formula, case, theory, remark, result
a-InGaZnO4 at a low density of 5.53 g/cm³, "O atom (bonded to 2 In and 1 Ga; 3.23 Å from the defect) at interstitial H (charge -1; as a hydroxyl; nearest metals In at 2.5 Å, In at 2.7 Å, Ga at 2.9 Å, In at 3.0 Å and Ga at 3.0 Å)", r2SCAN, "not checked against measurements; a learned potential made the glass; it may ionize in a larger cell; metals trap two of the electrons, and in HSE06 such forms are almost never as stable as charge +1; without the cell's charged background, about 0.2 eV higher per unit of positive charge; with the core hole its sign may differ", "O 1s binding energy shift without final-state effects, relative to the O average in the defect-free film -0.07 eV; initial-state O 1s core-level binding energy shift relative to the same atom in the defect-free structure 0.25 eV"
amorphous SiO2 surface with an OH density of 4.1 nm⁻², "tricarbonyl(cycloheptatriene)molybdenum adsorbed, 1.45 nm² cell, gas at 10 Pa", transition-state theory on HSE06-D3(BJ)//r2SCAN+rVV10, not checked against measurements; one patch of a glass that a learned potential made; the slab has a lower form, "log10 θ_mol,eq (fractional, non-reactive) at 250 °C -3.9"